Simulation summary

| compound | space group | system | measured | method | heat of formation [eV atom⁻¹] |
|---|---|---|---|---|---|
| Au2Ir2Te5 | P21/m | - | - | r2SCAN+rVV10 | -0.19 |
| HfTiSbSe6 | P-1 | - | - | r2SCAN+rVV10 | -0.97 |
| Lu2Co15Ru2 | P63/mmc | - | - | r2SCAN | -0.07 |
| Sr3ScAs3 | Cmcm | - | - | r2SCAN | -1.39 |
| strontium carbide (SrC2) | No. 12 | - | SrC2 (I4/mmm): formation enthalpy -18 kcal/mol (298 K) | r2SCAN+rVV10 | -0.14 |
| Cs2F3Mo3NaO9 | No. 146 | - | - | r2SCAN+rVV10 | -2.49 |
| CrNbPt5 | No. 129 | - | - | r2SCAN | -0.58 |
| Fe2O(AsF6)4F | Pmc21 | - | - | r2SCAN+U+rVV10 | -2.21 |
| AlOs3Tc4 | No. 123 | - | - | r2SCAN | -0.07 |
| La2CuO4 | Cmce | - | - | r2SCAN | -2.85 |
| V2Cr4Ga3N3 | Cmcm | - | - | r2SCAN | -0.60 |
| MgO4Sc2 | No. 62 | - | - | r2SCAN | -3.44 |
| Cd4O9Ta2 | No. 165 | - | - | r2SCAN | -2.16 |
| AuGaTi2 | No. 59 | no spin | - | r2SCAN | -0.45 |
| CuNaTe | No. 129 | - | - | r2SCAN+rVV10 | -0.57 |
| rhombohedral perovskite mercury titanate | No. 161 | - | - | r2SCANh | -2.10 |
| CdFe4O12V2 | No. 194 | - | - | r2SCAN+U | -1.86 |
| cesium tin iodide (CsSnI3) | No. 62 | - | - | r2SCAN | -1.06 |
| CoGe7 | No. 164 | - | - | r2SCAN | 0.06 |
| Ge3Hf3Nb2 | No. 193 | - | - | r2SCAN | -0.73 |
| V2Bi | I4/mmm | - | - | r2SCAN+rVV10 | -0.05 |
| BeCd2O3 | No. 26 | - | - | r2SCAN | -1.78 |
| AuReTaTi | No. 129 | - | - | PBEsol | -0.30 |
| RbSrSb | P4/nmm | - | - | r2SCAN+rVV10 | -0.95 |